Calculated properties

Formula & Symmetry & System & Functional & Vacuum work function [eV] \\
\hline
Fe2Si & P-3m1 & (0001) surface & DFT (r2SCAN) & 4.11 \\
Y$_3$GeSe$_2$(105) surface & Immm, No. 71 & - & DFT (r2SCAN) & 2.91 \\
A15 Nb3Pt & Pm-3n & (221) surface & DFT (r2SCAN) & 3.95 \\
Hf5AgSn3 & P63/mcm & (11-22) surface & DFT (r2SCAN) & 4.07 \\